compound & symmetry & system & method & remark & result & experimental value \\
\hline
awaruite (Ni$_{3}$Fe) & - & +2.4% biaxial strain in the (001) plane, other dimensions held & EAM (force field) & - & ΔE vs. the undeformed cell 12.54 meV per atom; average in-plane stress (σ$_{xx}$ + σ$_{yy}$)/2 (tensile > 0) 7.007 GPa & - \\
Pt$_{8}$PI & P$\bar{4}$ & - & LDA & doubtful: it includes the strain energy of another functional's geometry & ΔE$_{f}$ 0.11 eV atom⁻¹ & - \\
Nb$_{2}$CN & Imma & -1% uniaxial strain along [100] & GGA-PBE & - & average DOS within approximately ±0.4 eV of the Fermi level 0.424 states/eV per atom; ΔE vs. the undeformed cell 1.416 meV per atom; σ (uniaxial, tension positive) -5.415 GPa & - \\
AlWCN & P3m1 & - & GGA-PBEsol & - & length of lattice vector a 3.100 angstrom; unit-cell edge length c 5.646 angstrom; density 8.367 g/cc; mean nearest-neighbour distance 1.956 angstrom & - \\
AuCuSn$_{2}$ & P$\bar{3}$m1 & -2.4% biaxial strain in the (10-10) plane & GGA-PBEsol & - & average DOS within approximately ±0.2 eV of the Fermi level 0.317 states/eV per atom; average band velocity magnitude at E$_{F}$ 11.54 10⁵ m/s; ΔE vs. the undeformed cell 7.113 meV per atom; average in-plane stress (σ$_{xx}$ + σ$_{yy}$)/2 (tensile > 0) -2.600 GPa & - \\
Pb6OTe5 & C2/m & - & GGA-PBE & - & cell volume per atom 33.1 A^3/atom & - \\
B2AlAs3 & P3m1 & - & GGA-PBE & doubtful: it includes the strain energy of another functional's geometry & ΔE$_{f}$ 0.01 eV atom⁻¹ & - \\
RuCuNi & P3m1 & - & GGA-PBE & - & basal-plane ρλ 5.400 10⁻¹⁶ Ω m²; bulk resistivity × MFP, c direction 9.388 10⁻¹⁶ Ω m² & - \\
AlSb (aluminum antimonide) & - & - & WC & - & ΔE$_{f}$ -0.14 eV atom⁻¹ & formation enthalpy = -0.261 eV/atom (298 K) \\
S & P3221 & - & GGA-PBEsol & - & bulk modulus 12 GPa & S (orthorhombic, Fddd): bulk modulus = 7.7 GPa \\
hcp Cu & P63/mmc & +2.4% biaxial strain in the (11-20) plane, other dimensions held & WC & - & average DOS within approximately ±0.2 eV of the Fermi level 0.335 states/eV per atom; average band velocity magnitude at E$_{F}$ 9.576 10⁵ m/s; average in-plane stress (σ$_{xx}$ + σ$_{yy}$)/2 (tensile > 0) 7.565 GPa & - \\
MnIr3 & Cmcm & +2% biaxial strain in the (001) plane & SCAN & - & cell volume per atom 13.6 A^3/atom & - \\
LiScZn$_{4}$Ge$_{4}$ & P4mm & on the lattice of LiLaZn4Ge4 & r²SCAN & - & average DOS within approximately ±0.2 eV of the Fermi level 0.222 states/eV per atom & - \\
Sr2RuNbO6 & P4/mmm & - & GGA-PBEsol & - & length of lattice vector a 5.597 angstrom; unit-cell edge length c 3.971 angstrom; density 6.210 g/cc; mean nearest-neighbour distance 2.132 angstrom; minimum first-shell distance around Ru 1.985 angstrom; d$_{max}$ from Ru to its first coordination shell 2.005 angstrom & - \\
hexagonal-diamond germanium & - & +0.8% uniaxial strain along [11-20] & r²SCAN & - & ΔE vs. the undeformed cell 0.612 meV per atom; σ (uniaxial, tension positive) 1.062 GPa & - \\
NbN (niobium nitride) & Fm$\bar{3}$m & - & WC & - & average DOS within approximately ±0.2 eV of the Fermi level 0.461 states/eV per atom; average band velocity magnitude at E$_{F}$ 8.427 10⁵ m/s & - \\